Computed values

LAK ΔSCF on r2SCAN geometries gives a Ga atom (with a share of the trapped electrons; neighbours O at 1.85, 1.90 and 1.92 Å; nearest metal Ga at 2.45 Å; 1.62 Å from the defect) at an O vacancy with one H 2.1 Å away (charge -1; as H on metal; the missing O was bonded to 3 Ga; the metals nearest to the vacant site are Ga at 1.5 Å, Ga at 1.6 Å, Ga at 2.1 Å, Ga at 3.2 Å and Zn at 3.3 Å) in gallium zinc oxide (amorphous, 5 Ga per 1 Zn) (remark: not checked against measurements; a learned potential made the glass; metals trap two of the electrons; without the cell's charged background, about 0.2 eV higher per unit of positive charge) a Ga 2p XPS binding energy shift vs. the mean over Ga atoms in the defect-free film of -0.48 eV.
PBEsol ΔSCF on r2SCAN geometries predicts that Sn on Ga's site next to interstitial H in β-Ga2O3 [C2/m] (charge 0, on the Ga site with 6 O at 1.94 to 2.07 Å, atom: Ga with 1 H at 1.70 Å and 4 O at 1.88 to 1.90 Å, 1.7 Å from the defect) (remark: such values missed their lab check, which had only other elements) has a Ga 2p XPS chemical shift vs. the equivalent site in the defect-free crystal of -0.50 eV and a Ga 2p XPS chemical shift vs. the mean of all gallium sites in the defect-free crystal of -0.43 eV.